Calculated properties

hafnon (HfSiO4), point defect V_Hf, ground-state configuration in each charge state
functional: HSE06
remark: not checked against measurements
transition level above valence band (0/-2): 1.77 eV
pressure coefficient of the transition level's height above the valence band (0/-2): 13 meV/GPa
pressure coefficient of the transition level's depth below the conduction band (0/-2): 12 meV/GPa

monoclinic HfO2, point defect Se_O, 4e site, 3 Hf + 1 O neighbors, mean distance 2.19 Å
functional: DD-RSH-CAM
remark: an unsure finite-size correction
transition level above valence band (+6/+4): 1.50 eV
transition level below conduction band (+6/+4): 5.28 eV

wurtzite CdSe (P63mc), Fe on Cd's site
functional: r²SCAN+rVV10 with HSE06 band edges
remark: spin-orbit coupling matters here, and is left out; less sure for a partly filled d or f shell; this method missed its lab check
transition level above valence band (+1/0): 0.83 eV
transition level below conduction band (+1/0): 0.76 eV
experiment: CdSe (P63mc): defect level above the valence band 0.64 eV (for Fe, donor (0/+), substitutional on cation site), defect level above the valence band 0.64 eV (for Fe, single donor (0/+))

W on Se's site beside a vacancy of Se across the layer in free-standing monolayer 2H-WSe2
functional: r²SCAN+rVV10 + SOC
remark: such values missed their lab check
transition level above valence band (+2/+1): -0.82 eV
transition level below conduction band (+2/+1): 2.24 eV
transition level relative to the vacuum level (+2/+1): -5.91 eV
transition level above valence band (+1/0): -0.02 eV
transition level below conduction band (+1/0): 1.43 eV
transition level relative to the vacuum level (+1/0): -5.11 eV

HfZrO4 (P-1), As on Zr's site, an ordered alloy
functional: r²SCAN with HSE06 band edges
remark: the host's gap may be too narrow; this method missed its lab check
transition level above valence band (+1/-1): 2.22 eV
transition level below conduction band (+1/-1): 3.16 eV

diamond cubic Si, point defect Ir_i, net spin moment: 1 μB for charge 0, 0 μB for charge -1
functional: r2SCAN
remark: this method missed its lab check
transition level above valence band (0/-1): 0.39 eV
transition level below conduction band (0/-1): 0.38 eV

α-Al2O3 (#167), (C_Al + F_O) complex, ground-state configuration in each charge state
functional: r2SCAN
remark: not checked against measurements
transition level above valence band (+2/+1): 3.47 eV
pressure coefficient of the transition level's height above the valence band (+2/+1): -20 meV/GPa
pressure coefficient of the transition level's depth below the conduction band (+2/+1): 69 meV/GPa

InGaZnO4 (P2/m), interstitial F next to interstitial F, with its cations ordered, in its lowest form at each charge
functional: r2SCAN
remark: not checked against measurements
transition level above valence band (0/-2): 0.93 eV
pressure coefficient of the transition level's height above the valence band (0/-2): -16 meV/GPa
pressure coefficient of the transition level's depth below the conduction band (0/-2): 36 meV/GPa

diamond-cubic Ge, point defect Co_Ge, net spin moment: 1 μB for charge 0, 2 μB for charge -1
functional: r2SCAN
remark: may be a broken-symmetry spin state; depends on the cell's size; this method missed its lab check
transition level above valence band (0/-1): 0.16 eV
transition level below conduction band (0/-1): 0.29 eV
experiment: Ge (Fd-3m): defect level above the valence band 0.25 eV (for Co, acceptor, first level), defect level below the conduction band 0.31 eV (for Co, acceptor)

zinc-blende SiGe (F-43m), Mn on Si's site, an ordered alloy, net spin 2 μB at charge +1 and 3 μB at charge 0
functional: DD-r²SCAN
remark: may be a broken-symmetry spin state
transition level above valence band (+1/0): 0.11 eV
transition level below conduction band (+1/0): 0.99 eV

wurtzite AlN (P63mc), interstitial Si
functional: r²SCAN with HSE06 band edges
remark: a lower state may be missing; the guest may have taken a host atom's site; an unsure finite-size correction; the host's gap may be too narrow
transition level above valence band (+4/+2): 2.29 eV
transition level below conduction band (+4/+2): 3.31 eV

corundum-type Ga2O3, point defect Cl_i
functional: HSE06
remark: a lower state may be missing; an unsure finite-size correction; the host's gap may be too narrow; this method missed its lab check
transition level above valence band (+5/+3): 1.33 eV
transition level below conduction band (+5/+3): 3.30 eV